Relaxed structures from a DFT study of these cases:
- a Ga vacancy with added 3 H near the interface of pseudomorphic Al0.25Ga0.75N on GaN(0001)
- a Ga vacancy near the interface of pseudomorphic Al0.25Ga0.75N on GaN(0001)

They can include metastable forms and reference structures, such as a clean host or a free molecule. Learned potentials proposed many of the starting structures, and made any amorphous part.

A periodic cell (Al20Ga139H3N160, charge +1, net moment 1 μB), relaxed in r2SCAN:
322
Lattice="12.7344 0 0 0 11.0283 0 0 0 25.7721" pbc="T T T"
N -0.001 1.841 0.715
N 3.183 1.839 0.669
N 6.367 1.841 0.715
N 9.55 1.839 0.67
N 1.589 4.595 0.715
N 4.777 4.595 0.715
N 7.957 4.595 0.715
N 11.143 4.595 0.715
N -0.001 7.353 0.67
N 3.183 7.355 0.715
N 6.367 7.353 0.669
N 9.55 7.355 0.715
N 1.593 10.109 0.715
N 4.773 10.109 0.715
N 7.96 10.109 0.716
N 11.14 10.109 0.715
Ga 1.596 0.923 1.342
Ga 4.769 0.923 1.343
Ga 7.963 0.923 1.343
Ga 11.137 0.923 1.343
Ga 3.183 3.671 1.343
Ga 9.55 3.671 1.343
Ga 1.586 6.437 1.343
Ga 4.78 6.437 1.343
Ga 7.953 6.437 1.344
Ga 11.147 6.437 1.343
Ga -0.001 9.185 1.343
Ga 6.366 9.185 1.343
Ga -0.001 3.677 1.354
Ga 6.367 3.677 1.355
Ga 3.183 9.191 1.355
Ga 9.55 9.191 1.355
N 1.593 0.921 3.295
N 4.773 0.921 3.296
N 7.96 0.921 3.297
N 11.139 0.921 3.296
N 3.183 3.675 3.296
N 6.366 3.677 3.304
N 9.55 3.675 3.296
N 12.733 3.677 3.303
N 1.589 6.435 3.296
N 4.777 6.435 3.296
N 7.956 6.435 3.297
N 11.143 6.435 3.296
N -0.001 9.189 3.296
N 3.183 9.191 3.303
N 6.366 9.189 3.296
N 9.55 9.191 3.304
Ga -0.001 1.838 3.933
Ga 3.183 1.839 3.936
Ga 6.366 1.838 3.933
Ga 9.55 1.839 3.937
Ga 1.592 4.597 3.933
Ga 4.774 4.597 3.934
Ga 7.959 4.597 3.934
Ga 11.141 4.597 3.934
Ga -0.001 7.353 3.937
Ga 3.183 7.352 3.933
Ga 6.366 7.353 3.938
Ga 9.55 7.352 3.934
Ga 1.59 10.111 3.933
Ga 4.776 10.111 3.933
Ga 7.957 10.11 3.934
Ga 11.143 10.111 3.933
N -0.001 1.839 5.888
N 3.183 1.839 5.889
N 6.366 1.839 5.888
N 9.55 1.84 5.89
N 1.591 4.596 5.888
N 4.774 4.596 5.889
N 7.958 4.597 5.89
N 11.141 4.596 5.889
N -0.001 7.353 5.89
N 3.183 7.353 5.888
N 6.367 7.353 5.891
N 9.55 7.353 5.89
N 1.591 10.111 5.887
N 4.775 10.11 5.888
N 7.958 10.11 5.889
N 11.142 10.11 5.888
Ga 1.59 0.92 6.521
Ga 4.774 0.92 6.522
Ga 7.958 0.92 6.522
Ga 11.142 0.92 6.522
Ga -0.001 3.677 6.521
Ga 3.182 3.677 6.521
Ga 6.366 3.677 6.523
Ga 9.55 3.678 6.523
Ga 1.591 6.434 6.521
Ga 4.774 6.434 6.523
Ga 7.958 6.434 6.524
Ga 11.141 6.434 6.523
Ga -0.001 9.192 6.521
Ga 3.182 9.191 6.521
Ga 6.366 9.191 6.523
Ga 9.55 9.191 6.523
N 1.59 0.92 8.477
N 4.774 0.92 8.478
N 7.957 0.92 8.478
N 11.142 0.92 8.478
N -0.001 3.677 8.48
N 3.182 3.677 8.477
N 6.367 3.677 8.483
N 9.549 3.678 8.481
N 1.591 6.434 8.477
N 4.774 6.434 8.48
N 7.958 6.434 8.483
N 11.14 6.435 8.48
N -0.001 9.192 8.478
N 3.182 9.192 8.479
N 6.366 9.191 8.48
N 9.55 9.191 8.482
Ga -0.001 1.838 9.11
Ga 3.182 1.839 9.107
Ga 6.366 1.837 9.11
Ga 9.55 1.838 9.108
Ga 1.592 4.597 9.11
Ga 4.772 4.596 9.109
Ga 7.959 4.597 9.113
Ga 11.141 4.596 9.11
Ga 0 7.354 9.107
Ga 3.181 7.353 9.109
Ga 6.366 7.353 9.111
Ga 9.55 7.352 9.113
Ga 1.589 10.112 9.11
Ga 4.774 10.112 9.109
Ga 7.957 10.112 9.11
Ga 11.144 10.111 9.11
N 0 1.837 11.069
N 3.182 1.84 11.064
N 6.366 1.835 11.07
N 9.55 1.838 11.065
N 1.593 4.597 11.069
N 4.771 4.596 11.069
N 7.96 4.598 11.078
N 11.14 4.597 11.07
N 0 7.354 11.064
N 3.181 7.352 11.068
N 6.366 7.353 11.072
N 9.549 7.351 11.077
N 1.588 10.112 11.069
N 4.775 10.113 11.068
N 7.956 10.113 11.07
N 11.145 10.112 11.069
Ga 1.592 0.921 11.702
Ga 4.77 0.922 11.7
Ga 7.959 0.922 11.702
Ga 11.142 0.922 11.7
Ga 0.001 3.676 11.691
Ga 3.18 3.674 11.702
Ga 6.362 3.674 11.688
Ga 9.554 3.672 11.699
Ga 1.589 6.434 11.7
Ga 4.77 6.433 11.697
Ga 7.956 6.435 11.701
Ga 11.148 6.434 11.698
Ga 0 9.19 11.701
Ga 3.181 9.192 11.69
Ga 6.364 9.196 11.697
Ga 9.551 9.196 11.688
N -0.001 3.678 13.643
N 6.363 3.674 13.643
N 3.181 9.191 13.642
N 9.551 9.195 13.643
N 1.621 0.939 13.666
N 4.74 0.939 13.665
N 7.989 0.938 13.668
N 11.113 0.939 13.664
N 3.182 3.642 13.667
N 9.552 3.638 13.667
N 1.559 6.451 13.663
N 4.8 6.45 13.663
N 7.927 6.452 13.691
N 11.175 6.451 13.666
N 0 9.156 13.666
N 6.364 9.161 13.663
Ga 7.958 4.586 14.245
Al 6.354 7.36 14.227
Ga 9.558 7.358 14.245
Ga 0.001 1.84 14.277
Al 3.18 1.84 14.265
Ga 6.362 1.833 14.275
Al 9.553 1.833 14.263
Ga 1.591 4.597 14.277
Ga 4.77 4.595 14.276
Ga 11.145 4.595 14.274
Al 0.005 7.355 14.262
Ga 3.176 7.355 14.273
Ga 1.591 10.113 14.278
Ga 4.767 10.114 14.274
Ga 7.958 10.111 14.276
Ga 11.148 10.114 14.274
N 6.26 7.414 16.139
N 3.178 1.842 16.163
N 9.557 1.822 16.162
N 0.003 1.879 16.237
N 6.357 1.855 16.237
N 7.926 4.442 16.217
N 1.56 4.582 16.238
N 4.802 4.577 16.24
N 11.175 4.577 16.24
N 0.013 7.358 16.16
N 3.173 7.392 16.235
N 9.665 7.455 16.217
N 1.622 10.096 16.238
N 4.731 10.098 16.235
N 7.989 10.092 16.241
N 11.126 10.103 16.236
H 7.067 6.949 16.54
H 7.946 5.381 16.603
H 8.861 6.969 16.602
Ga 1.596 0.924 16.845
Ga 4.752 0.921 16.844
Ga 7.963 0.926 16.847
Ga 11.152 0.924 16.845
Al 0.008 3.674 16.84
Ga 3.171 3.666 16.845
Ga 1.587 6.438 16.844
Ga 0.007 9.188 16.846
Al 3.175 9.193 16.84
Al 6.32 3.632 16.853
Ga 9.595 3.626 16.856
Ga 4.725 6.42 16.857
Ga 11.207 6.422 16.856
Ga 6.351 9.24 16.858
Al 9.569 9.251 16.853
N -0.001 3.678 18.732
N 6.359 3.671 18.735
N 3.18 9.191 18.732
N 9.552 9.2 18.735
N 1.623 0.94 18.801
N 4.737 0.94 18.801
N 7.991 0.938 18.803
N 11.113 0.939 18.801
N 3.182 3.64 18.802
N 9.557 3.631 18.803
N 1.557 6.452 18.8
N 4.798 6.452 18.801
N 11.184 6.451 18.803
N 0 9.152 18.802
N 6.361 9.162 18.802
N 7.928 6.451 19.02
Ga 0.003 1.847 19.414
Al 3.179 1.841 19.411
Ga 6.361 1.833 19.418
Al 9.555 1.828 19.415
Ga 7.953 4.54 19.422
Ga 1.585 4.593 19.414
Ga 4.774 4.59 19.419
Ga 11.154 4.589 19.42
Al 0.009 7.356 19.415
Ga 3.17 7.364 19.417
Al 6.314 7.383 19.425
Ga 9.595 7.384 19.422
Ga 1.596 10.111 19.413
Ga 4.755 10.115 19.417
Ga 7.963 10.11 19.42
Ga 11.148 10.114 19.418
N 3.183 1.839 21.297
N 9.551 1.837 21.299
N 0.001 7.353 21.299
N 6.362 7.356 21.305
N 0 1.877 21.367
N 6.365 1.875 21.368
N 1.558 4.577 21.367
N 4.807 4.577 21.369
N 7.926 4.57 21.374
N 11.175 4.577 21.369
N 3.183 7.391 21.368
N 9.556 7.393 21.374
N 1.624 10.091 21.367
N 4.741 10.091 21.368
N 7.991 10.092 21.369
N 11.111 10.092 21.368
Ga 1.598 0.923 21.978
Ga 4.764 0.924 21.981
Ga 7.965 0.926 21.982
Ga 11.139 0.924 21.981
Al 0.002 3.675 21.979
Ga 3.179 3.667 21.979
Al 6.359 3.672 21.982
Ga 9.558 3.663 21.984
Ga 1.584 6.436 21.981
Ga 4.772 6.433 21.984
Ga 7.952 6.437 21.979
Ga 11.158 6.435 21.984
Ga 0.002 9.184 21.98
Al 3.181 9.192 21.98
Ga 6.366 9.194 21.985
Al 9.552 9.199 21.983
N 1.626 0.94 23.93
N 4.74 0.94 23.931
N 7.993 0.94 23.931
N 11.107 0.94 23.931
N 3.183 3.637 23.93
N 9.55 3.636 23.932
N -0.001 3.677 23.867
N 6.366 3.677 23.868
N 1.556 6.454 23.931
N 4.809 6.454 23.931
N 7.924 6.454 23.928
N 11.177 6.454 23.932
N -0.001 9.151 23.93
N 3.183 9.191 23.867
N 6.366 9.151 23.931
N 9.55 9.191 23.868
Ga 0 1.843 24.539
Al 3.182 1.839 24.547
Ga 6.366 1.842 24.54
Al 9.551 1.838 24.548
Ga 1.587 4.594 24.539
Ga 4.778 4.593 24.54
Ga 7.954 4.593 24.54
Ga 11.147 4.593 24.541
Al 0.001 7.354 24.548
Ga 3.182 7.359 24.54
Al 6.367 7.353 24.547
Ga 9.55 7.358 24.54
Ga 1.595 10.109 24.539
Ga 4.769 10.108 24.54
Ga 7.963 10.108 24.541
Ga 11.14 10.108 24.54

A periodic cell (Al20Ga139H3N160, charge +1, net moment 1 μB), relaxed in r2SCAN:
322
Lattice="12.7344 0 0 0 11.0283 0 0 0 25.7721" pbc="T T T"
N 0.004 1.841 0.718
N 3.187 1.84 0.669
N 6.37 1.843 0.715
N 9.554 1.837 0.679
N 1.594 4.596 0.717
N 4.781 4.596 0.715
N 7.961 4.596 0.718
N 11.15 4.597 0.725
N 0.004 7.354 0.671
N 3.187 7.356 0.715
N 6.369 7.355 0.673
N 9.555 7.357 0.72
N 1.597 10.11 0.714
N 4.777 10.112 0.713
N 7.963 10.111 0.716
N 11.144 10.11 0.717
Ga 1.601 0.923 1.343
Ga 4.773 0.924 1.343
Ga 7.965 0.923 1.347
Ga 11.142 0.922 1.347
Ga 3.187 3.671 1.343
Ga 9.554 3.671 1.346
Ga 1.59 6.438 1.344
Ga 4.782 6.438 1.344
Ga 7.956 6.439 1.345
Ga 11.152 6.44 1.348
Ga 0.004 9.186 1.344
Ga 6.369 9.187 1.344
Ga 0.005 3.677 1.359
Ga 6.37 3.678 1.357
Ga 3.187 9.193 1.354
Ga 9.553 9.193 1.357
N 1.594 0.921 3.295
N 4.774 0.921 3.295
N 7.96 0.92 3.298
N 11.141 0.92 3.299
N 0.001 3.676 3.306
N 3.184 3.674 3.296
N 6.367 3.677 3.304
N 9.551 3.675 3.298
N 1.59 6.435 3.296
N 4.777 6.435 3.296
N 7.957 6.435 3.297
N 11.144 6.436 3.299
N 0 9.189 3.296
N 3.184 9.191 3.302
N 6.367 9.189 3.296
N 9.55 9.191 3.305
Ga 0.001 1.837 3.934
Ga 3.184 1.838 3.936
Ga 6.367 1.838 3.934
Ga 9.551 1.838 3.938
Ga 1.593 4.596 3.933
Ga 4.774 4.596 3.934
Ga 7.96 4.596 3.934
Ga 11.142 4.596 3.934
Ga 0 7.353 3.937
Ga 3.184 7.352 3.933
Ga 6.367 7.353 3.937
Ga 9.55 7.352 3.935
Ga 1.591 10.11 3.932
Ga 4.776 10.11 3.933
Ga 7.958 10.11 3.935
Ga 11.143 10.11 3.935
N 3.181 1.837 5.888
N 6.364 1.837 5.888
N 9.548 1.837 5.89
N 12.731 1.837 5.887
N 1.589 4.595 5.887
N 4.772 4.595 5.888
N 7.956 4.595 5.889
N 11.139 4.595 5.888
N 3.181 7.351 5.887
N 6.365 7.351 5.89
N 9.548 7.351 5.889
N 12.731 7.352 5.89
N 1.588 10.109 5.886
N 4.773 10.109 5.887
N 7.956 10.108 5.889
N 11.14 10.108 5.888
Ga 1.588 0.918 6.52
Ga 4.772 0.918 6.52
Ga 7.955 0.918 6.521
Ga 11.14 0.918 6.521
Ga 3.18 3.676 6.52
Ga 6.364 3.675 6.521
Ga 9.547 3.676 6.522
Ga 12.731 3.675 6.52
Ga 1.589 6.432 6.52
Ga 4.772 6.433 6.521
Ga 7.956 6.432 6.522
Ga 11.139 6.433 6.522
Ga 3.18 9.19 6.519
Ga 6.364 9.19 6.521
Ga 9.548 9.189 6.523
Ga 12.731 9.19 6.522
N 1.584 0.916 8.475
N 4.769 0.916 8.476
N 7.953 0.916 8.477
N 11.137 0.917 8.477
N 3.176 3.674 8.475
N 6.361 3.674 8.48
N 9.544 3.675 8.478
N 12.727 3.674 8.478
N 1.585 6.431 8.475
N 4.769 6.432 8.477
N 7.954 6.431 8.479
N 11.136 6.432 8.478
N 3.177 9.189 8.476
N 6.362 9.188 8.477
N 9.546 9.188 8.481
N 12.728 9.189 8.477
Ga 3.176 1.835 9.102
Ga 6.361 1.833 9.107
Ga 9.546 1.836 9.105
Ga 12.728 1.835 9.109
Ga 1.585 4.594 9.106
Ga 4.766 4.593 9.105
Ga 7.954 4.594 9.109
Ga 11.136 4.594 9.108
Ga 9.546 7.349 9.111
Ga 3.175 7.35 9.104
Ga 6.362 7.35 9.106
Ga 12.728 7.351 9.106
Ga 1.584 10.108 9.108
Ga 4.77 10.106 9.106
Ga 7.953 10.107 9.108
Ga 11.138 10.108 9.11
N 3.172 1.833 11.056
N 6.358 1.829 11.068
N 9.544 1.835 11.062
N 12.725 1.833 11.068
N 1.581 4.594 11.063
N 4.761 4.593 11.064
N 7.952 4.593 11.072
N 11.132 4.594 11.067
N 3.172 7.348 11.062
N 6.361 7.349 11.065
N 9.543 7.346 11.074
N 12.726 7.351 11.062
N 1.581 10.107 11.066
N 4.769 10.104 11.064
N 7.95 10.107 11.068
N 11.137 10.108 11.07
Ga 1.583 0.916 11.699
Ga 4.759 0.913 11.69
Ga 7.956 0.915 11.696
Ga 11.133 0.918 11.701
Ga 3.167 3.667 11.689
Ga 6.353 3.67 11.679
Ga 9.545 3.67 11.695
Ga 12.724 3.672 11.688
Ga 1.58 6.431 11.696
Ga 4.763 6.433 11.686
Ga 7.95 6.43 11.696
Ga 11.139 6.431 11.7
Ga 3.173 9.187 11.687
Ga 6.359 9.188 11.696
Ga 9.544 9.189 11.69
Ga 12.727 9.186 11.701
N 6.344 3.667 13.635
N 12.719 3.672 13.641
N 4.79 6.452 13.648
N 3.171 9.186 13.639
N 9.543 9.185 13.644
N 1.609 0.932 13.662
N 4.725 0.925 13.653
N 7.986 0.93 13.662
N 11.1 0.935 13.666
N 3.16 3.631 13.651
N 9.543 3.639 13.661
N 1.55 6.447 13.659
N 7.919 6.446 13.681
N 11.166 6.448 13.665
N 6.359 9.151 13.662
N 12.725 9.152 13.665
Ga 6.351 1.813 14.241
Ga 4.741 4.598 14.237
Ga 7.945 4.591 14.243
Al 6.349 7.348 14.234
Al 3.168 1.831 14.257
Al 9.542 1.837 14.265
Ga 12.725 1.835 14.275
Ga 1.575 4.593 14.268
Ga 11.133 4.594 14.275
Ga 9.546 7.347 14.261
Ga 3.167 7.35 14.27
Al 12.729 7.351 14.262
Ga 1.582 10.106 14.276
Ga 4.762 10.101 14.272
Ga 7.952 10.103 14.275
Ga 11.137 10.109 14.275
N 6.272 7.378 16.136
N 3.17 1.831 16.157
N 6.337 1.812 16.2
N 9.547 1.835 16.17
N 12.729 1.873 16.236
N 7.889 4.321 16.178
N 1.54 4.58 16.229
N 4.748 4.58 16.193
N 11.164 4.578 16.242
N 0.006 7.356 16.159
N 3.165 7.386 16.232
N 9.645 7.435 16.221
N 1.618 10.089 16.236
N 4.734 10.073 16.234
N 7.984 10.086 16.239
N 11.115 10.1 16.236
H 7.047 6.868 16.562
H 8.87 6.916 16.638
Al 6.236 3.595 16.724
Ga 1.587 0.915 16.841
Ga 4.738 0.893 16.838
Ga 7.957 0.921 16.834
Ga 11.143 0.923 16.847
Ga 3.142 3.659 16.83
Al 12.729 3.67 16.831
Ga 1.579 6.435 16.842
Ga 4.725 6.418 16.848
Ga 0 9.185 16.844
Al 3.171 9.183 16.837
Al 9.558 9.231 16.849
Ga 9.57 3.664 16.865
Ga 11.194 6.427 16.858
Ga 6.36 9.201 16.858
N 6.17 3.631 18.623
H 6.805 4.434 18.594
N 0.014 3.666 18.724
N 3.187 9.193 18.729
N 9.556 9.213 18.732
N 1.626 0.932 18.798
N 4.75 0.944 18.798
N 11.116 0.94 18.804
N 7.997 0.952 18.795
N 3.141 3.628 18.79
N 9.605 3.63 18.819
N 4.806 6.445 18.797
N 1.562 6.454 18.801
N 11.19 6.455 18.809
N 6.373 9.142 18.804
N 0.003 9.155 18.801
N 7.95 6.443 18.852
Ga 0.009 1.838 19.415
Al 3.177 1.832 19.407
Ga 6.38 1.819 19.419
Al 9.564 1.827 19.426
Ga 1.576 4.597 19.415
Ga 4.67 4.612 19.43
Ga 11.225 4.599 19.425
Al 6.396 7.325 19.406
Al 0.011 7.362 19.416
Ga 3.184 7.369 19.414
Ga 9.553 7.389 19.393
Ga 1.601 10.105 19.412
Ga 4.773 10.1 19.412
Ga 7.964 10.107 19.415
Ga 11.149 10.111 19.418
Ga 8.344 4.796 19.598
N 3.189 1.842 21.293
N 9.561 1.837 21.308
N 0.009 7.356 21.301
N 6.366 7.357 21.305
N 0.008 1.88 21.369
N 6.378 1.889 21.356
N 1.566 4.58 21.368
N 4.812 4.579 21.363
N 7.966 4.577 21.431
N 11.188 4.579 21.377
N 3.189 7.394 21.366
N 9.566 7.402 21.372
N 1.631 10.093 21.366
N 4.747 10.098 21.364
N 7.996 10.097 21.367
N 11.119 10.094 21.369
Ga 1.605 0.923 21.979
Ga 4.772 0.928 21.975
Ga 7.973 0.925 21.985
Ga 11.15 0.92 21.985
Ga 9.594 3.644 22.033
Al 0.015 3.677 21.988
Ga 3.184 3.666 21.986
Al 6.373 3.682 21.977
Ga 1.592 6.441 21.981
Ga 4.785 6.446 21.984
Ga 11.158 6.448 21.986
Ga 7.957 6.479 22.006
Ga 0.008 9.185 21.981
Al 3.189 9.195 21.978
Ga 6.368 9.188 21.978
Al 9.56 9.199 21.981
N 1.633 0.942 23.93
N 4.748 0.945 23.925
N 7.999 0.945 23.932
N 11.115 0.941 23.935
N 3.19 3.638 23.932
N 0.008 3.678 23.873
N 6.374 3.682 23.862
N 1.563 6.456 23.932
N 4.815 6.456 23.933
N 7.93 6.462 23.946
N 11.183 6.456 23.936
N 0.006 9.152 23.932
N 3.189 9.194 23.866
N 6.372 9.155 23.93
N 9.555 9.196 23.87
N 9.565 3.635 23.961
Ga 0.007 1.844 24.543
Al 3.189 1.84 24.547
Ga 6.372 1.848 24.54
Ga 1.595 4.597 24.543
Ga 4.785 4.596 24.541
Ga 7.96 4.598 24.545
Al 0.007 7.356 24.549
Ga 3.188 7.361 24.54
Ga 9.56 7.364 24.547
Ga 1.602 10.109 24.539
Ga 4.776 10.112 24.537
Ga 7.966 10.11 24.541
Ga 11.145 10.109 24.542
Al 9.558 1.833 24.561
Ga 11.161 4.599 24.554
Al 6.369 7.359 24.553

A periodic cell (Al20Ga139H3N160, charge +2), relaxed in r2SCAN:
322
Lattice="12.7344 0 0 0 11.0283 0 0 0 25.7721" pbc="T T T"
N 0 1.837 0.713
N 3.184 1.835 0.669
N 6.367 1.836 0.715
N 9.551 1.834 0.671
N 1.59 4.591 0.714
N 4.777 4.591 0.715
N 7.957 4.591 0.715
N 11.145 4.592 0.715
N 0.001 7.35 0.669
N 6.368 7.349 0.67
N 3.184 7.352 0.714
N 9.551 7.351 0.715
N 1.594 10.105 0.713
N 4.774 10.105 0.714
N 7.961 10.105 0.715
N 11.141 10.105 0.714
Ga 1.599 0.919 1.335
Ga 4.771 0.918 1.336
Ga 7.966 0.918 1.337
Ga 11.14 0.919 1.336
Ga 0.002 3.673 1.347
Ga 3.185 3.667 1.335
Ga 6.369 3.673 1.347
Ga 9.553 3.667 1.336
Ga 1.588 6.433 1.335
Ga 4.782 6.433 1.336
Ga 7.956 6.433 1.336
Ga 11.15 6.433 1.336
Ga 0.002 9.181 1.335
Ga 3.185 9.187 1.347
Ga 6.369 9.181 1.336
Ga 9.553 9.187 1.348
N 1.592 0.92 3.292
N 4.771 0.92 3.293
N 7.959 0.92 3.293
N 11.139 0.92 3.293
N 3.182 3.674 3.292
N 6.365 3.676 3.3
N 9.549 3.674 3.293
N 12.733 3.676 3.3
N 1.588 6.434 3.292
N 4.775 6.435 3.293
N 7.955 6.435 3.293
N 11.143 6.435 3.293
N 3.182 9.191 3.3
N 6.365 9.188 3.293
N 9.549 9.191 3.3
N 12.732 9.188 3.292
Ga 3.18 1.839 3.933
Ga 6.363 1.838 3.93
Ga 9.547 1.839 3.933
Ga 12.731 1.838 3.93
Ga 1.589 4.596 3.929
Ga 4.771 4.596 3.93
Ga 7.956 4.596 3.93
Ga 11.138 4.596 3.93
Ga 3.18 7.352 3.93
Ga 6.363 7.353 3.934
Ga 9.547 7.352 3.93
Ga 12.731 7.353 3.933
Ga 1.587 10.111 3.929
Ga 4.772 10.111 3.93
Ga 7.954 10.11 3.931
Ga 11.14 10.111 3.93
N -0.001 1.839 5.884
N 3.183 1.839 5.885
N 6.366 1.839 5.883
N 9.55 1.84 5.885
N 1.591 4.597 5.883
N 4.774 4.597 5.883
N 7.959 4.597 5.883
N 11.142 4.597 5.883
N -0.001 7.354 5.885
N 3.183 7.354 5.883
N 6.367 7.354 5.886
N 9.55 7.354 5.884
N 1.591 10.112 5.883
N 4.775 10.111 5.884
N 7.958 10.111 5.885
N 11.142 10.112 5.884
Ga 1.593 0.92 6.524
Ga 4.777 0.921 6.524
Ga 7.96 0.921 6.524
Ga 11.144 0.921 6.524
Ga 0.002 3.677 6.523
Ga 3.185 3.677 6.523
Ga 6.369 3.677 6.523
Ga 9.552 3.678 6.523
Ga 1.594 6.434 6.522
Ga 4.776 6.434 6.523
Ga 7.961 6.434 6.524
Ga 11.144 6.434 6.523
Ga 0.002 9.192 6.523
Ga 3.185 9.192 6.522
Ga 6.368 9.192 6.524
Ga 9.553 9.192 6.524
N 1.589 0.923 8.475
N 4.773 0.924 8.474
N 7.956 0.925 8.474
N 11.14 0.925 8.475
N 3.18 3.68 8.473
N 6.365 3.68 8.475
N 9.548 3.681 8.473
N 12.733 3.68 8.476
N 1.59 6.437 8.472
N 4.773 6.437 8.474
N 7.957 6.438 8.475
N 11.14 6.438 8.474
N 3.18 9.196 8.475
N 6.364 9.195 8.475
N 9.549 9.195 8.478
N 12.732 9.196 8.473
Ga 3.179 1.843 9.115
Ga 6.363 1.843 9.118
Ga 9.546 1.845 9.117
Ga 12.731 1.842 9.118
Ga 1.589 4.6 9.116
Ga 4.77 4.599 9.114
Ga 7.956 4.6 9.116
Ga 11.138 4.599 9.115
Ga 3.178 7.356 9.113
Ga 6.363 7.356 9.114
Ga 9.547 7.355 9.117
Ga 12.732 7.358 9.111
Ga 1.587 10.115 9.117
Ga 4.771 10.116 9.115
Ga 7.954 10.117 9.114
Ga 11.141 10.116 9.116
N -0.001 1.841 11.068
N 3.182 1.843 11.063
N 6.366 1.842 11.069
N 9.549 1.845 11.064
N 1.593 4.601 11.066
N 4.771 4.598 11.062
N 7.96 4.603 11.066
N 11.14 4.599 11.064
N 0.002 7.36 11.058
N 3.179 7.357 11.062
N 6.365 7.358 11.065
N 9.55 7.356 11.069
N 1.588 10.116 11.068
N 4.774 10.119 11.065
N 7.955 10.121 11.064
N 11.146 10.119 11.066
Ga 1.593 0.925 11.713
Ga 4.774 0.927 11.714
Ga 7.96 0.929 11.716
Ga 11.141 0.928 11.714
Ga 0.001 3.681 11.702
Ga 3.183 3.678 11.713
Ga 6.367 3.684 11.704
Ga 9.55 3.683 11.717
Ga 1.59 6.438 11.709
Ga 4.769 6.434 11.699
Ga 7.958 6.436 11.711
Ga 11.151 6.436 11.702
Ga 0.001 9.194 11.711
Ga 3.183 9.196 11.7
Ga 6.366 9.2 11.701
Ga 9.552 9.202 11.692
N -0.001 3.681 13.644
N 6.365 3.687 13.642
N 3.182 9.196 13.643
N 9.551 9.207 13.634
N 1.621 0.941 13.667
N 4.743 0.945 13.668
N 7.988 0.946 13.671
N 11.11 0.946 13.669
N 3.18 3.644 13.667
N 9.551 3.652 13.666
N 1.56 6.454 13.663
N 4.793 6.451 13.65
N 7.926 6.466 13.673
N 11.182 6.454 13.655
N 6.363 9.17 13.655
N 12.733 9.161 13.667
Al 6.347 7.364 14.217
Ga 9.562 7.364 14.233
Al 3.18 1.843 14.276
Ga 12.733 1.844 14.289
Ga 6.365 1.853 14.295
Al 9.547 1.852 14.281
Ga 1.59 4.598 14.289
Ga 4.773 4.597 14.287
Ga 7.955 4.609 14.334
Ga 11.14 4.598 14.288
Al 0.004 7.357 14.269
Ga 3.177 7.356 14.282
Ga 1.59 10.115 14.288
Ga 4.77 10.119 14.286
Ga 7.956 10.118 14.283
Ga 11.143 10.121 14.286
N 6.261 7.396 16.116
N 3.18 1.836 16.168
N 9.558 1.836 16.174
N 0.003 1.874 16.242
N 6.356 1.865 16.247
N 7.926 4.5 16.231
N 1.561 4.577 16.243
N 4.8 4.576 16.243
N 11.179 4.577 16.243
N 0.015 7.358 16.162
N 3.172 7.391 16.237
N 9.661 7.44 16.192
N 1.623 10.094 16.242
N 4.744 10.087 16.242
N 7.989 10.092 16.241
N 11.117 10.098 16.241
H 7.045 6.811 16.401
H 8.878 6.847 16.457
Ga 7.964 0.936 16.849
Al 0.002 3.672 16.846
Al 6.378 3.685 16.849
Ga 1.587 6.434 16.849
Al 3.18 9.19 16.845
Ga 1.598 0.923 16.851
Ga 4.763 0.921 16.851
Ga 11.143 0.93 16.853
Ga 3.181 3.663 16.851
Ga 9.532 3.695 16.853
Ga 4.732 6.417 16.856
Ga 11.203 6.42 16.853
Ga 0.006 9.187 16.85
Ga 6.369 9.208 16.86
Al 9.556 9.226 16.854
H 7.948 6.278 17.908
N 0 3.672 18.738
N 6.362 3.667 18.748
N 3.182 9.185 18.736
N 9.549 9.184 18.738
N 1.624 0.934 18.807
N 4.738 0.93 18.807
N 7.991 0.932 18.807
N 11.113 0.931 18.808
N 3.183 3.633 18.807
N 9.555 3.63 18.815
N 1.558 6.447 18.805
N 4.803 6.446 18.804
N 11.18 6.447 18.803
N 0 9.147 18.805
N 6.367 9.144 18.806
N 7.926 6.427 18.917
Ga 0.001 1.841 19.414
Al 3.181 1.833 19.412
Ga 6.361 1.833 19.413
Al 9.554 1.829 19.411
Ga 7.952 4.531 19.45
Ga 1.585 4.586 19.412
Ga 4.778 4.582 19.418
Ga 11.149 4.582 19.417
Al 0.005 7.349 19.413
Ga 3.176 7.356 19.415
Al 6.336 7.358 19.429
Ga 9.58 7.365 19.427
Ga 1.597 10.104 19.412
Ga 4.763 10.103 19.414
Ga 7.963 10.104 19.417
Ga 11.142 10.104 19.414
N 3.183 1.833 21.302
N 9.551 1.831 21.302
N 0 7.347 21.301
N 6.366 7.346 21.307
N 0 1.871 21.372
N 6.366 1.868 21.373
N 1.559 4.572 21.37
N 4.808 4.571 21.375
N 7.926 4.562 21.394
N 11.175 4.572 21.374
N 3.184 7.385 21.371
N 9.551 7.384 21.374
N 1.624 10.085 21.37
N 4.743 10.083 21.37
N 7.991 10.084 21.372
N 11.109 10.084 21.37
Ga 1.598 0.918 21.972
Ga 4.767 0.916 21.973
Ga 7.965 0.918 21.974
Ga 11.137 0.917 21.974
Al 0.001 3.671 21.975
Ga 3.182 3.663 21.974
Al 6.362 3.665 21.983
Ga 9.556 3.658 21.982
Ga 1.585 6.431 21.974
Ga 4.779 6.429 21.979
Ga 7.953 6.428 21.981
Ga 11.152 6.43 21.978
Ga 0.001 9.178 21.973
Al 3.183 9.185 21.974
Ga 6.367 9.18 21.978
Al 9.551 9.186 21.977
N 1.625 0.935 23.931
N 4.739 0.934 23.932
N 7.992 0.935 23.933
N 11.107 0.934 23.932
N 3.182 3.632 23.932
N 9.551 3.631 23.938
N -0.001 3.672 23.869
N 6.364 3.67 23.876
N 1.556 6.449 23.932
N 4.808 6.449 23.934
N 7.923 6.449 23.935
N 11.176 6.449 23.934
N -0.001 9.146 23.931
N 6.366 9.146 23.934
N 3.182 9.186 23.869
N 9.55 9.186 23.87
Al 3.182 1.834 24.538
Ga 6.365 1.836 24.532
Al 9.55 1.833 24.541
Ga 12.733 1.838 24.529
Ga 1.587 4.59 24.529
Ga 4.775 4.589 24.532
Ga 7.954 4.588 24.531
Ga 11.146 4.589 24.532
Al -0.001 7.349 24.54
Al 6.365 7.349 24.541
Ga 3.181 7.353 24.53
Ga 9.55 7.353 24.532
Ga 1.594 10.104 24.529
Ga 4.769 10.104 24.53
Ga 7.961 10.104 24.531
Ga 11.139 10.104 24.53
